formula; space group; case; theory; remark; lattice thermal conductivity κ_L at 200 K [W m-1 K-1]; lattice thermal conductivity κ_L at 400 K [W m-1 K-1]; lattice thermal conductivity κ_L at 600 K [W m-1 K-1]
beta-Ga2O3; C2/m; As on O's site, threefold (two tetrahedral Ga neighbors) O site, charge -1, As relaxed off the site, no free-carrier scattering, 1e20 defects/cm³, averaged over directions; r²SCAN + T-matrix and Boltzmann transport; "this method missed its lab check on dopants that give free carriers; the defect's scattering is probably a little low"; 20.2; 10.6; 7.37
zinc-blende SiC; -; Se_{C} center, net charge +1, 1 unpaired e⁻, 1E20 defects/cc, free-carrier scattering omitted; PBEsol (partly with r²SCAN force constants) + T-matrix and Boltzmann transport; "the same calculation in r2SCAN missed its lab check on dopants that give free carriers; the defect's scattering is probably a little low; leaves out scattering by the defect's spin or reorientation; may not be converged in the phonon mesh"; 278; 155; 110
rhombohedral GaInZnO4; R3m; vacancy on the Ga sublattice, ordered structure, charge state -3, phonon-carrier scattering neglected, defect concentration 1×10²⁰ cm⁻³, directionally averaged; PBEsol (partly with r²SCAN force constants) + T-matrix and Boltzmann transport; "the same calculation in r2SCAN missed its lab check on dopants that give free carriers; the defect's scattering is probably a little low; the real, disordered material conducts heat much less well; a lower structure may have been missed; this charge state may not be the stable one"; 24.3; 12.2; 8.26
zinc-blende GaAs; F-43m; Hf on Ga's site, charge +1, no free-carrier scattering, 1e20 defects/cm³; PBEsol (partly with r²SCAN force constants) + T-matrix and Boltzmann transport; "the same calculation in r2SCAN missed its lab check on dopants that give free carriers; the defect's scattering is probably a little low; from a small supercell, whose images affect the defect strongly"; 25.2; 14.5; 10.2
Si-I; -; F_{i} center, defects of charge -1 at 1 × 10²⁰ cm⁻³, no scattering by free electrons or holes; r²SCAN + T-matrix and Boltzmann transport; this method missed its lab check on dopants that give free carriers; 167; 78.3; 52.1
rutile GeO2; P42/mnm; Sb_{Ge} center, q = +1, defect density 1×10²⁰ cm⁻³, without phonon-carrier scattering, orientational average; r²SCAN + T-matrix and Boltzmann transport; "this method missed its lab check on dopants that give free carriers; the defect's scattering is probably a little low"; 81.5; 34.5; 22.0
alpha-Al2O3; R-3c; Sc on Al's site, neutral, 1e20 defects/cm³, averaged over directions; PBEsol (partly with r²SCAN force constants) + T-matrix and Boltzmann transport; the same calculation in r2SCAN missed its lab check; 56.9; 22.9; 15.0
monoclinic HfO2; P21/c; Nb on Hf's site, charge +1, no free-carrier scattering, 1e20 defects/cm³, averaged over directions; PBEsol (partly with r²SCAN force constants) + T-matrix and Boltzmann transport; "the same calculation in r2SCAN missed its lab check on dopants that give free carriers; the defect's scattering is probably a little low; the host's anharmonic force constants fit less well than usual"; 20.3; 9.20; 6.18